Simulation summary

formula	space group	method	average bond length from W to its 14 closest atoms [Å]
RuWNiCuAl4	Fmm2	DFT (r2SCAN)	2.794